formula	space group	case	theory	result
Cd$_{6}$HgS$_{4}$Se$_{3}$	R3m	-	HSE06	calculated widest gap in the density of states around E$_{F}$ 1.358 eV; calculated HOMO-LUMO gap 1.358 eV
monoclinic WMo3ReS10 (tungsten molybdenum rhenium sulfide)	Cm, no. 8	two-dimensional crystal, 2 layers	rVV10	calculated band gap 0.00 eV
Hf3Fe2Ni	P4/mmm	Pd substituting for Ni, 1 in 4	r²SCAN	cell length a 3.118 angstrom; cell parameter along the c axis 9.638 angstrom; mean dopant-site bond length (CN = 8) 2.792 angstrom; change in cell volume per atom 1.333 %
MnAl12	Im-3	Ti substituting for Al, 1 in 24	SCAN	DOS within ~0.4 eV of E$_{F}$ 0.378 states/eV per atom